Calculated properties

W (Im-3m), Ca migration by the vacancy mechanism, on W's site, paired with a vacancy of W | r2SCAN | Bader charge on Ca at the saddle point 1.10 e | magnetic moment of Ca at the transition state 0 μB | relaxation volume at the saddle point 1.4 Å^3 | minimum Ca-W distance at the transition state 2.78 Å